Q: What does r²SCAN+rVV10 give for the reaction O-[C4H12NSi]* + Ru(EtCp)(dmpd) → O-Ru(EtCp)* + [C4H12NSi]dmpd (Ru(EtCp)(dmpd) = (2,4-dimethylpentadienyl)(ethylcyclopentadienyl)ruthenium) at a full inhibitor layer of bis(dimethylamino)dimethylsilane (bound by SiMe2(NMe2)2 + H* → SiC4H12N* + C2H7N; 0.7 per nm²) on SiOCH model surface of methylated a-SiO$_2$ (2.8 Si-CH$_3$/nm², 1.4 OH/nm²) (surface cell area 1.45 nm²) (remark: one patch of a glass that a learned potential made; the slab may have a lower form)?
A: The reacting Si···C separation at the transition state is 2.36 angstrom, the reacting Ru···O separation at the transition state is 3.17 angstrom, the reacting Si···O separation at the transition state is 1.84 angstrom, the shortest reacting Ru–C distance at the TS (of 5) is 2.15 angstrom and the longest of the 5 reacting Ru–C distances at the transition state is 3.53 angstrom.

Task: estimate the r²SCAN on r²SCAN+rVV10 geometries result for the reaction Si-O + H2O → Si-OH + H-O of one molecule with one Si-O bond in amorphous phase of CaMgSi$_2$O$_6$ (lowest among the bonds of this kind examined) (remark: barely checked against measurements; a learned potential made the glass; probably about 0.2 eV too low, to judge by coupled cluster on molecules; the search is unsure in glasses with a metal).
Answer: E$_{TS}$ (vs. free gas + empty glass) -0.02 eV

Task: estimate the HSE06 hybrid DFT result for a $\mathrm{As_{O}}$ center in monoclinic HfO$_2$ (space group P2$_1$/c) (on O bonded to 3 Hf at 2.08 Å on average, magnetization 1 μB per cell at charge 0 and 0 μB per cell at charge -1) (remark: one charge is never the lowest (negative U); such values missed their lab check).
Answer: structural relaxation energy of the q = 0 state from the atomic positions of the q = -1 state 0.93 eV, Huang–Rhys factor in charge state 0, starting from the geometry of charge state -1 25, ħΩ (charge 0, 0/-1 configuration coordinate) 30 meV, structural relaxation energy of the q = -1 state from the atomic positions of the q = 0 state 0.96 eV, Huang–Rhys factor in charge state -1, starting from the geometry of charge state 0 25 and ħΩ (charge -1, 0/-1 configuration coordinate) 31 meV

Task: estimate the ωB97M-V/SMD//B3LYP-D4 result for the first transition state in the aqueous cleavage of the Si-O bond of Si(OH)2(O⁻)-OSiH3 (a cluster model of SiO2 in an alkali) by HF with H3O⁺ (3 further explicit waters, etchant at 1 mol/L, its parts already together, associative path; at this point: Si-F forms).
Answer: Wiberg bond order (WBO) of the silicon–oxygen bond to the leaving group 0.67, IAO charge on the central Si atom 1.92 e, IAO charge on the leaving O -1.03 e and Wiberg bond order (WBO) of the forming silicon–fluorine bond 0.19

Task: estimate the r2SCAN meta-GGA result for a $\mathrm{Cu_{Hf}}$ center in hexagonal HfB$_2$ (space group P6/mmm) (chemical-potential range limited by precipitation of the pure elements or by vacancies forming spontaneously, without other compounds as competing phases) (remark: not checked against measurements; may not be converged with the cell's size).
Answer: dissolution energy of Cu from bulk Cu (Hf-rich) 4.82 eV and dissolution energy of Cu from bulk Cu (B-rich) 1.61 eV

Q: What does RPBE//r²SCAN+rVV10 give for the reaction Br* + H* → HBr(g) (recombinative desorption) at two neighbouring rebonded atoms at a step's foot (Si-Br and Si-H) on otherwise H-saturated Si(001)(2×1) containing rebonded SB steps (4.73 nm² supercell) (remark: r2SCAN+rVV10 missed its lab check on barriers; no saddle was found)?
A: The barrier height is 2.82 eV.

Task: estimate the ωB97M-V//ωB97X-D3(BJ) result for gaseous S(OH) (name: hydroxosulfur).
Answer: S 3p weight in the excess-electron MO of the relaxed anion 84 %, O 2p weight in the excess-electron MO of the relaxed anion 14 % and root-mean-square radius of the excess electron's orbital at the optimized anion geometry 1.5 angstrom

Task: estimate the rev-vdW-DF2 result for substitutional Mn on the Zr site in freestanding 1T-ZrSe$_2$ monolayer (remark: a lower bound, as the guest's own compounds aren't counted; not checked against measurements).
Answer: E$_f$(q = 0), Zr-rich, μ_Mn = μ(α-Mn) 3.30 eV and E$_f$(q = 0), Se-rich, μ_Mn = μ(α-Mn) -0.60 eV

Q: What does HSE06 hybrid DFT give for an O vacancy holding one H in amorphous In-Ga-Zn oxide (In:Ga:Zn = 3:1:1) (mean over sites) (remark: a learned potential made the glass; not checked against measurements; leaves out levels buried in the valence band, so may be too shallow; some of its traps are shallow in r2SCAN, and may ionise in a larger cell)?
A: The filled Kohn-Sham defect level relative to the conduction band minimum, charge -1 is -0.67 eV.

Q: What does r²SCAN+rVV10 give for one In atom on free-standing monolayer GaS with one S vacancy in the upper face (where it lands from above)?
A: The Bader charge of In is 0.46 e, the Hirshfeld spin moment of In is 0.17 μB, the net spin moment is 1 μB and the distance of closest approach between In and Ga atoms is 3.02 angstrom.

Q: What does HSE06 on r²SCAN geometries give for an O atom (bonded to 3 In; 3.05 Å from the defect) at an O vacancy (charge +2; the missing O was bonded to 3 In; nearest metals In at 2.2 Å, In at 2.3 Å, In at 2.6 Å, Ga at 3.3 Å and Zn at 3.7 Å) in low-density amorphous InGaZnO$_4$ (4.75 g/cm³) (remark: such values missed their lab check; a learned potential made the glass; includes a lasting rearrangement of the glass)?
A: The ¹⁷O NMR quadrupolar coupling parameter C_Q is 5.86 MHz.

Q: What does RPBE on rescaled rev-vdW-DF2 geometries give for Ta-doped Ru(0001) (one substitutional dopant, site 4.2 Å below the surface) (remark: the same calculation in rev-vdW-DF2 missed its lab check on pure metals)?
A: The ΔE$_{sub}$ (Ta from Ta(s), Ru to Ru(s)) is -0.64 eV.